Simulation summary

gaseous Sb4⁻, doublet, anion of: tetraantimony by ωB97X-D3(BJ) -> Hirshfeld q_min(Sb) -0.33 e, highest Hirshfeld charge on any Sb atom -0.17 e, lowest Hirshfeld spin population on a single Sb atom 0.01, highest Hirshfeld spin population among the antimony atoms 0.49